Computed values

r2SCAN predicts that a (0 1 0)-oriented La₃Pt₂Zn₃ surface (space group Cmcm) has a workfunction of 3.06 eV.